DFT (PBEsol) gives AgZrPd2 (P4/mmm) (remark: without LO-TO splitting) a maximum zone-center phonon frequency (no LO-TO splitting) of 207 cm-1.